{"compound": "SiO2/Si(001) interface", "system": "Si atom (bonded to 3 O at 1.64 to 1.69 Å and 1 S at 2.00 Å; bonded to the added S; 3.1 Å into the amorphous SiO2 from the interface) at a Si dangling bond (backed by three O) with added S (charge -1; 2.9 Å into the amorphous SiO2 from the interface) in a stack", "method": "HSE06", "remark": "one small model of the interface", "ground-state intrinsic atomic orbital (IAO) charge on the silicon atom [e]": 1.46}